HgMgCs$_2$F$_6$ (Fm$\bar{3}$m, #225) was studied in a fit to the RPA's screening (on r2SCAN's bands), where its screening parameter equals 1.40 Å⁻¹.
Within a fit to the RPA's screening (on r2SCAN's bands), Ba2AsI (R-3m) is found to have a screening parameter of 1.13 Å⁻¹.
RbBiSe2 (R-3m) was studied in a fit to the RPA's screening (on r2SCAN's bands), where its screening parameter equals 1.15 Å⁻¹.
Within a fit to the RPA's screening (on r2SCAN's bands), AuZnCsS$_2$ (Cmme, #67) is found to have a screening parameter of 1.25 Å⁻¹.
K$_2$SO$_4$ (P6$_3$mc, #186) was studied in a fit to the RPA's screening (on r2SCAN's bands), where its screening parameter equals 1.40 Å⁻¹.
Within a fit to the RPA's screening (on r2SCAN's bands), KSiBO4 (P31c) is found to have a screening parameter of 1.45 Å⁻¹.
Within a fit to the RPA's screening (on r2SCAN's bands), Ca$_2$CN (C2/m, #12) is found to have a screening parameter of 1.29 Å⁻¹.
rock-salt NaCl was studied in a fit to the RPA's screening (on r2SCAN's bands), where its screening parameter equals 1.26 Å⁻¹.